When Al substituting for Ga (site 2 of 5) in Rh3Ga5 [P-1] (1 in 20) is calculated with DFT (r2SCAN), the substitution energy E_sub is -0.5 eV.

When an Au_Ti center in n = 2 Ruddlesden–Popper Sr3Ti2O7 (1 of 8 replaced) is calculated with DFT (r2SCAN) (remark: doubtful), the net μ_spin per cell is 0.111 μ_B and the maximum site-projected spin moment is 0.053 μ_B.

When a neutral Sr interstitial in Sr2MgIn7 [P-4m2] (40-atom cell, from the pure elements) is calculated with PET-MAD-S 1.6 (machine-learned potential), the formation enthalpy is 1.8 eV.

We ran LAK on a neutral V_Te center (site 3 of 3) in MgCd3SeTe3 [#160] (32-atom host supercell, chemical potentials taken from the elemental phases) (remark: doubtful: it includes the strain energy of another functional's geometry) and found that its formation enthalpy is 2.4 eV.

When MgSnGe2O6 [#146] is calculated with r2SCAN+rVV10, the me* is 0.34 m_0.

We ran HISS on La4PdPSeS [#10] and found that its shear sound speed (polycrystalline) is 2.432 km s⁻¹ and its ΘD (elastic) is 267.8 K.

We ran HISS on a freestanding sheet of zirconium(IV) sulfide and found that its ionization potential (IP) is 7.6 eV.

We ran hybrid DFT (HSE06) on H substituting for O in α-Ga2O3 [R-3c] (1 in 24) and found that its substitution energy E_sub is 6.0 eV.

When Sc2ZrCo3 [#123] is calculated with DFT (PBEsol), the bulk modulus is 130 GPa.

We ran DFT (r2SCAN) on a Cl_Se center in Y4CuSeS2 [#10] (1 of 4 replaced) and found that its substitution energy E_sub is 0.8 eV.

When the (110) AuSnBi surface [#216] (12.1 Å thick film) is calculated with DFT (r2SCAN), the work function Φ is 4.2 eV.

We ran PBEsol+DMFT on an Al_Co center (site 1 of 3) in RhCo7 [#187] (1 of 21 replaced) and found that its largest screened d-shell local moment in the paramagnetic phase is 0.787 μ_B and its largest equal-time local magnetic moment of any d shell is 1.618 μ_B.

We ran hybrid DFT (HSE06) on a Bi_Ge center in L12 Ni3Ge [#221] (1 of 8 replaced) and found that its D(E) averaged from about 0.4 eV below to about 0.4 eV above EF is 0.324 states/eV per atom.

When the (100) WMoCr surface [#129] (7.6 Å thick film) is calculated with DFT (r2SCAN), the D(E) averaged from about 0.2 eV below to about 0.2 eV above EF is 0.830 states/eV per atom.

We ran DFT (PBEsol) on F substituting for O in CaWO4 [I41/amd] (1 in 24) and found that its substitution energy E_sub is 1.1 eV.

When V2W [P63/mmc] is calculated with hybrid DFT (HSE06), the D(E) averaged from about 0.4 eV below to about 0.4 eV above EF is 0.428 states/eV per atom.

When a neutral Vac_Ir center (site 2 of 4) in V2FeIr9 [#123] (cell size N_atoms = 48) is calculated with BEEF-vdW (remark: not the ground state), the D(E) averaged from about 0.4 eV below to about 0.4 eV above EF is 0.821 states/eV per atom, the spin polarization around the Fermi energy is 2.93 % and the maximum site-projected spin moment is 2.802 μ_B.

We ran DFT (LDA) on the (010) InGa4P4As surface [#8] (7.9 Å thick film) and found that its ionization potential (IP) is 5.5 eV.

When the (010) Pd5Ni4 surface [#71] (8.0 Å thick film) is calculated with MEAM (force field), the E_surf is 1.7 J/m^2.

When a neutral Nb_Ta center (3-fold site) in TaNbC2 [#157] (cell size N_atoms = 36) is calculated with r2SCAN+SOC, the D(E) averaged from about 0.4 eV below to about 0.4 eV above EF is 0.460 states/eV per atom.

We ran HSEsol on the (001) surface of Cr4SnS8 [F-43m] (5.0 Å film) (remark: doubtful: this k-mesh is coarse for a metal) and found that its ionization potential (IP) is 5.9 eV.

We ran MACE-MPA-0 (machine-learned potential) on a Sn_Ir center in FeIr3 [#221] (1 of 24 replaced) and found that its substitution energy E_sub is 0.6 eV.

When GaAl2BN4 [#82] is calculated with DFT (r2SCAN), the theoretical largest gap near EF is 3.681 eV and the theoretical gap between the highest occupied and lowest unoccupied levels is 3.681 eV.

We ran DFT (r2SCAN) on a Pb_Ti center in titania-II [#60] (1 of 8 replaced) and found that its substitution energy E_sub is 7.5 eV.